Calculated properties

Task: estimate the DFT (r2SCAN) result for Hf₅Nb₃ (R3̄m).
Answer: enthalpy of formation 0.06 eV/atom

Q: What does r2SCAN+rVV10 give for SnO₂(N₂O₄) (P2₁)?
A: The enthalpy of formation is -0.75 eV/atom.

Task: estimate the r2SCAN+rVV10 result for BiRh₃S₆ (P2₁/c).
Answer: enthalpy of formation -0.56 eV/atom

Task: estimate the r2SCAN+U result for NiAlTaO6 (P2/c).
Answer: enthalpy of formation -2.42 eV/atom

Q: What does DFT (r2SCAN) give for BaPt2O5 (P-6m2)?
A: The enthalpy of formation is -1.29 eV/atom.

Task: estimate the r2SCAN+U result for Co₅AsO₈ (C2/m).
Answer: enthalpy of formation -1.34 eV/atom

Task: estimate the r2SCAN+rVV10 result for MgNb2RuSe6 (P63/mcm).
Answer: enthalpy of formation -0.83 eV/atom

Task: estimate the r2SCAN+U result for Sr2CuTaO6 (R-3).
Answer: enthalpy of formation -2.69 eV/atom

Task: estimate the DFT (r2SCAN) result for BaNi3Se4 (P2).
Answer: enthalpy of formation -0.74 eV/atom

Task: estimate the r2SCAN+rVV10 result for Ir₂MoO₇ (P2₁/c).
Answer: enthalpy of formation -1.39 eV/atom

Q: What does r2SCAN+rVV10 give for Au2ScRuO6 (Imma)?
A: The enthalpy of formation is -1.37 eV/atom.

Q: What does DFT (r2SCAN) give for CaIr₂ (P6₃/mmc)?
A: The enthalpy of formation is -0.55 eV/atom.

Task: estimate the DFT-PBEsol result for half-Heusler MgCuSb.
Answer: enthalpy of formation -0.29 eV/atom

Task: estimate the DFT (r2SCAN) result for TaRu₃ (Pm3̄m).
Answer: enthalpy of formation -0.20 eV/atom

Q: What does r2SCAN+rVV10 give for Y₂Sb₃ (P4/nmm) (spin polarisation off)?
A: The enthalpy of formation is -1.01 eV/atom.

Task: estimate the r2SCAN+rVV10 result for CdMoTe₂ (Cm).
Answer: enthalpy of formation -0.36 eV/atom

Q: What does DFT (r2SCAN) give for SrIn₂RuO₆ (R3)?
A: The enthalpy of formation is -1.91 eV/atom.

Task: estimate the r2SCAN+U result for PbFe₄TeO₉ (Pmc2₁).
Answer: enthalpy of formation -1.53 eV/atom

Q: What does r2SCAN+rVV10 give for BaCl2 (P42/mnm)?
A: The enthalpy of formation is -2.87 eV/atom.
When BaCl2 (Pnma) is measured, the formation enthalpy is -858.6 kJ/mol.

Q: What does r2SCAN+U give for NiCoV₂O₇ (Cc)?
A: The enthalpy of formation is -1.97 eV/atom.

Q: What does r2SCAN+U+rVV10 give for CoSn2O2F3 (P21/c)?
A: The enthalpy of formation is -2.05 eV/atom.

Q: What does DFT (r2SCAN) give for Cr₂Si (I4/mmm)?
A: The enthalpy of formation is -0.07 eV/atom.

Task: estimate the r2SCAN+rVV10 result for CsAuBr₃ (I4/mcm).
Answer: enthalpy of formation -1.02 eV/atom

Task: estimate the DFT (r2SCAN) result for WGa (Cmce).
Answer: enthalpy of formation 0.03 eV/atom